Calculated properties

ωB97M-V/SMD//B3LYP-D4 with no outer waters run on the aqueous conversion of [Pb(C3H3O4)(H2O)3]⁺ (roughly square pyramidal, singlet, ligand bound by 2 carboxyl O, protonated at carboxyl O) to [Pb(C3H3O4)(H2O)2]⁺ (seesaw, singlet, ligand bound by 2 carboxyl O, protonated at carboxyl O), balanced by liquid water; ligand, in any protonation state: malonate (remark: not checked against measurements) finished: standard-state Gibbs free energy change (25 °C) = -0.9 kJ/mol
r2SCAN-D4/SMD//B3LYP-D4 with no outer waters run on aqueous conversion of [VO(C6H4O2)(OH)2(H2O)]⁻ (distorted octahedral, singlet, ligand bound by 2 phenolic O) to [VO2(C6H5O2)(OH)]⁻ (tetrahedral, singlet, ligand bound by 1 phenolic O, protonated at phenolic O), balanced by liquid water; ligand, in any protonation state: catecholate (remark: not checked against measurements) finished: standard-state Gibbs free energy change (25 °C) = -3.6 kJ/mol
ωB97M-V/SMD//B3LYP-D4 with 12 explicit outer waters and a learned potential's vibrations run on aqueous conversion of [Mg(SO4)(OH)(H2O)4]⁻ (octahedral, singlet, ligand bound by 1 sulfuryl O) to [Mg(SO4)(OH)(H2O)3]⁻ (trigonal bipyramidal, singlet, ligand bound by 1 sulfuryl O), balanced by liquid water; ligand, in any protonation state: sulfate (remark: not checked against measurements; unsure by about 10 kJ/mol) finished: standard-state Gibbs free energy change (25 °C) = 38.0 kJ/mol
r2SCAN-D4/SMD//B3LYP-D4 with no outer waters run on aqueous conversion of [Rh(C3H2O4)(H2O)4]⁺ (octahedral, singlet, ligand bound by 2 carboxyl O) to [Rh(C3H3O4)(OH)(H2O)4]⁺ (octahedral, singlet, ligand bound by 1 carboxyl O, protonated at carboxyl O), balanced by liquid water; ligand, in any protonation state: malonate (remark: not checked against measurements) finished: standard-state Gibbs free energy change (25 °C) = 22.5 kJ/mol